DFT results

Within HSE06, a film, in (100) orientation, of Na2Tl3Br5 (≈13-Å-thick layer with the outermost Tl substituted by Cs, indices in the ordered crystal's lattice basis) is found to have an ionization energy of 5.18 eV.